Calculated properties

Calculations on YFe2Al9 (I4_1/amd, tetragonal) with r2SCAN yield an average atomic basin volume of yttrium from Bader analysis of 16.9 Å3, an average atomic basin volume of iron from Bader analysis of 28.4 Å3 and an average atomic basin volume of aluminum from Bader analysis of 12.7 Å3.

With r²SCAN+rVV10, we obtain for Y6BiTe5 (C2/m, monoclinic) a band center ε_5s − EF of occupied Te states of -12.99 eV, a number of electrons in occupied 5p states per Te atom of 4.5 and a band center ε_5p − EF of occupied Te states of -4.69 eV.

With r2SCAN, we obtain for PdAuAl (P-62m, hexagonal) an EFG Vzz (Pd) of 3.00 ×10²¹ V/m², a quadrupole asymmetry parameter for palladium of 0.76, a Pd quadrupolar coupling magnitude of 47.9 MHz and a position of the highest-frequency peak in the palladium NQR spectrum of 13.2 MHz.

Calculations on HgIn2SnI4 (C2/m, monoclinic) with r²SCAN+rVV10 yield a dNN(Sn–I) of 3.15 Å and a dNN(Hg–In) of 3.24 Å.